cubic ZnAl (space group Pm-3m, No. 221) by DFT-PBEsol => density of states within about 0.2 eV of the Fermi energy 0.357 states/eV per atom, mean magnitude of the group velocity on the Fermi surface 16.69 10⁵ m/s
Pd2InAl3 (space group Fmm2), +2% biaxial strain in the (100) plane by MACE-MPA-0 (machine-learned potential) => strain energy 8.237 meV atom⁻¹, avg. in-plane stress (+ = tension) 3.718 GPa
orthorhombic ordered CuMnP$_{0.25}$As$_{0.75}$ (space group Amm2, No. 38), -1% (001) biaxial strain by MACE-MPA-0 (machine-learned potential) (remark: not the ground state) => atomic volume 13.8 Å³ per atom
monoclinic ordered WS$_{1.25}$Te$_{0.75}$ (space group Cm, No. 8), -1.2% (100) biaxial strain by PBE+D3(BJ) => longest W–X distance (X = first-shell neighbor) 2.727 Å, ε$_⊥$ (normal to the (100) plane) 0.475 %